Computed values

r²SCAN on HSE06 geometries gives the (Be_{Ga} + V_{Ga}) complex in hexagonal gallium nitride (charge -1, spin 3/2, about C1 symmetry, nucleus: Ga with 4 N at 1.93 to 1.97 Å, 1.93 Å from the atom with the most spin) an e²qQ/h for ⁶⁹Ga of -10.2 MHz and an integrated spin magnetization in the atom's Voronoi volume of -0.004 electrons.
PBEsol on HSE06 geometries predicts that the (In_{Ga} + V_{O}) complex in monoclinic gallium oxide (charge +1, spin 1/2, on the Ga site with 4 O at a mean 1.84 Å and the O site with 3 Ga at a mean 1.91 Å, about Cs symmetry, nucleus: Ga with 4 O at 1.82 to 1.92 Å, 5.6 Å from the atom with the most spin) (remark: this charge is never the stable one) has an e²qQ/h for ⁶⁹Ga of 23.3 MHz and an integrated spin magnetization in the atom's Voronoi volume of 0.004 electrons.